Simulation summary

When SrScSi4N7 [#186] is calculated with r2SCAN, the rms displacement at 298 K (Sr, c) is 0.080 Å, the rms displacement at 298 K (Sr, perpendicular to c) is 0.082 Å, the rms displacement at 298 K (Sc, c) is 0.057 Å, the rms displacement at 298 K (Sc, perpendicular to c) is 0.059 Å, the rms displacement at 298 K (Si, c) is 0.052 Å and the rms displacement at 298 K (Si, perpendicular to c) is 0.053 Å.
We ran r2SCAN on Sr2PtTiO6 [#14] and found that its rms displacement at 298 K (Sr, a) is 0.086 Å, its rms displacement at 298 K (Sr, b) is 0.085 Å, its rms displacement at 298 K (Sr, c) is 0.082 Å, its rms displacement at 298 K (Pt, a) is 0.054 Å, its rms displacement at 298 K (Pt, b) is 0.048 Å and its rms displacement at 298 K (Pt, c) is 0.048 Å.
We ran r2SCAN on yttrium disilicate [#62] and found that its rms displacement at 298 K (Y, a) is 0.066 Å, its rms displacement at 298 K (Y, b) is 0.063 Å, its rms displacement at 298 K (Y, c) is 0.072 Å, its rms displacement at 298 K (Si, a) is 0.064 Å, its rms displacement at 298 K (Si, b) is 0.065 Å and its rms displacement at 298 K (Si, c) is 0.061 Å.
We ran r²SCAN+U on Mg2MnHfO6 [#146] and found that its rms displacement at 298 K (Mg, c) is 0.074 Å, its rms displacement at 298 K (Mg, perpendicular to c) is 0.067 Å, its rms displacement at 298 K (Mn, c) is 0.052 Å, its rms displacement at 298 K (Mn, perpendicular to c) is 0.050 Å, its rms displacement at 298 K (Hf, c) is 0.055 Å and its rms displacement at 298 K (Hf, perpendicular to c) is 0.055 Å.
When Ti3Se [#63] is calculated with r2SCAN, the rms displacement at 298 K (Ti, a) is 0.072 Å, the rms displacement at 298 K (Ti, b) is 0.069 Å, the rms displacement at 298 K (Ti, c) is 0.077 Å, the rms displacement at 298 K (Se, a) is 0.063 Å, the rms displacement at 298 K (Se, b) is 0.069 Å and the rms displacement at 298 K (Se, c) is 0.067 Å.
When Mg2FeAsO6 [#146] is calculated with r²SCAN+U, the rms displacement at 298 K (O, c) is 0.070 Å and the rms displacement at 298 K (O, perpendicular to c) is 0.066 Å.
When La5Sn3Br [#193] is calculated with r2SCAN, the rms displacement at 298 K (La, c) is 0.109 Å, the rms displacement at 298 K (La, perpendicular to c) is 0.099 Å, the rms displacement at 298 K (Sn, c) is 0.116 Å, the rms displacement at 298 K (Sn, perpendicular to c) is 0.092 Å, the rms displacement at 298 K (Br, c) is 0.096 Å and the rms displacement at 298 K (Br, perpendicular to c) is 0.099 Å.
We ran r²SCAN+rVV10 on chromium thiophosphate [#12] and found that its rms displacement at 298 K (S, a) is 0.094 Å, its rms displacement at 298 K (S, b) is 0.102 Å and its rms displacement at 298 K (S, c) is 0.113 Å.
When Mn3B4 [Immm] is calculated with r2SCAN, the rms displacement at 298 K (Mn, a) is 0.053 Å, the rms displacement at 298 K (Mn, b) is 0.053 Å, the rms displacement at 298 K (Mn, c) is 0.052 Å, the rms displacement at 298 K (B, a) is 0.057 Å, the rms displacement at 298 K (B, b) is 0.066 Å and the rms displacement at 298 K (B, c) is 0.061 Å.
We ran r2SCAN on Ca2SiO4 [P21/c] and found that its rms displacement at 298 K (Ca, a) is 0.077 Å, its rms displacement at 298 K (Ca, b) is 0.080 Å, its rms displacement at 298 K (Ca, c) is 0.081 Å, its rms displacement at 298 K (Si, a) is 0.069 Å, its rms displacement at 298 K (Si, b) is 0.069 Å and its rms displacement at 298 K (Si, c) is 0.070 Å.
When NaSr3RuO6 [R-3c] is calculated with r2SCAN, the rms displacement at 298 K (O, c) is 0.079 Å and the rms displacement at 298 K (O, perpendicular to c) is 0.084 Å.
We ran r2SCAN on La6MgGe2S14 [#143] and found that its rms displacement at 298 K (S, c) is 0.094 Å and its rms displacement at 298 K (S, perpendicular to c) is 0.094 Å.
We ran r2SCAN on Zn2Ge3O8 [#12] and found that its rms displacement at 298 K (Zn, a) is 0.076 Å, its rms displacement at 298 K (Zn, b) is 0.075 Å, its rms displacement at 298 K (Zn, c) is 0.078 Å, its rms displacement at 298 K (Ge, a) is 0.069 Å, its rms displacement at 298 K (Ge, b) is 0.061 Å and its rms displacement at 298 K (Ge, c) is 0.055 Å.
When Zn2MnTeO6 [#15] is calculated with r²SCAN+U, the rms displacement at 298 K (Zn, a) is 0.082 Å, the rms displacement at 298 K (Zn, b) is 0.083 Å, the rms displacement at 298 K (Zn, c) is 0.080 Å, the rms displacement at 298 K (Mn, a) is 0.113 Å, the rms displacement at 298 K (Mn, b) is 0.071 Å and the rms displacement at 298 K (Mn, c) is 0.071 Å.
We ran r²SCAN+U on NiMoO4 [Cmcm] and found that its rms displacement at 298 K (O, a) is 0.090 Å, its rms displacement at 298 K (O, b) is 0.091 Å and its rms displacement at 298 K (O, c) is 0.093 Å.
When WCo3 [#59] is calculated with r2SCAN, the rms displacement at 298 K (W, a) is 0.056 Å, the rms displacement at 298 K (W, b) is 0.056 Å, the rms displacement at 298 K (W, c) is 0.057 Å, the rms displacement at 298 K (Co, a) is 0.061 Å, the rms displacement at 298 K (Co, b) is 0.061 Å and the rms displacement at 298 K (Co, c) is 0.060 Å.
When Ba2CuF6 [#64] is calculated with r2SCAN, the rms displacement at 298 K (Ba, a) is 0.100 Å, the rms displacement at 298 K (Ba, b) is 0.097 Å, the rms displacement at 298 K (Ba, c) is 0.104 Å, the rms displacement at 298 K (Cu, a) is 0.091 Å, the rms displacement at 298 K (Cu, b) is 0.093 Å and the rms displacement at 298 K (Cu, c) is 0.099 Å.
When Zn3SeS2 [#9] is calculated with r2SCAN, the rms displacement at 298 K (Zn, a) is 0.105 Å, the rms displacement at 298 K (Zn, b) is 0.105 Å, the rms displacement at 298 K (Zn, c) is 0.107 Å, the rms displacement at 298 K (Se, a) is 0.091 Å, the rms displacement at 298 K (Se, b) is 0.091 Å and the rms displacement at 298 K (Se, c) is 0.094 Å.
When AgMgZnF6 [#15] is calculated with r2SCAN, the rms displacement at 298 K (Ag, a) is 0.087 Å, the rms displacement at 298 K (Ag, b) is 0.093 Å, the rms displacement at 298 K (Ag, c) is 0.084 Å, the rms displacement at 298 K (Mg, a) is 0.088 Å, the rms displacement at 298 K (Mg, b) is 0.090 Å and the rms displacement at 298 K (Mg, c) is 0.106 Å.
We ran r2SCAN on NaLi2LaP2 [#164] and found that its rms displacement at 298 K (P, c) is 0.092 Å and its rms displacement at 298 K (P, perpendicular to c) is 0.083 Å.
We ran r2SCAN on BaLa2PdO5 [#127] and found that its rms displacement at 298 K (O, c) is 0.094 Å and its rms displacement at 298 K (O, perpendicular to c) is 0.102 Å.
When TiNb3O6 [#148] is calculated with r²SCAN+U, the rms displacement at 298 K (Ti, c) is 0.060 Å, the rms displacement at 298 K (Ti, perpendicular to c) is 0.061 Å, the rms displacement at 298 K (Nb, c) is 0.051 Å, the rms displacement at 298 K (Nb, perpendicular to c) is 0.054 Å, the rms displacement at 298 K (O, c) is 0.074 Å and the rms displacement at 298 K (O, perpendicular to c) is 0.072 Å.
We ran r2SCAN on BaYAgO3 [#11] and found that its rms displacement at 298 K (Ag, a) is 0.131 Å, its rms displacement at 298 K (Ag, b) is 0.137 Å, its rms displacement at 298 K (Ag, c) is 0.093 Å, its rms displacement at 298 K (Ba, a) is 0.110 Å, its rms displacement at 298 K (Ba, b) is 0.091 Å and its rms displacement at 298 K (Ba, c) is 0.152 Å.
When Li2SnS3 [#15] is calculated with r2SCAN, the rms displacement at 298 K (Li, a) is 0.174 Å, the rms displacement at 298 K (Li, b) is 0.177 Å, the rms displacement at 298 K (Li, c) is 0.169 Å, the rms displacement at 298 K (Sn, a) is 0.082 Å, the rms displacement at 298 K (Sn, b) is 0.082 Å and the rms displacement at 298 K (Sn, c) is 0.095 Å.